When RuCoSi2 in P21 is calculated with DFT (PBE), the minimum interatomic distance is 2.325 Å.